Calculated properties

r2SCAN+rVV10 gives a surface Ni atom (bonded to 4 Si, and to Al of the adsorbate; 0.1 Å below the adsorbate-free surface's top heavy atom) beside reacted AlMe2(OiPr) (split into C4H10AlO (on Ni and Si) and CH3 (on Si)) on clean NiSi(010) surface (indexed in Pnma with b as the shortest axis) (coverage 0.44 per nm²) (remark: the thin slab distorts; the surface is metastable, as it has a lower form; other products may be lower) a d_min(Ni–Si) of 2.23 angstrom, a length of the longest nickel–silicon bond of 2.34 angstrom and a bond length between surface Ni and adsorbate Al of 2.43 angstrom.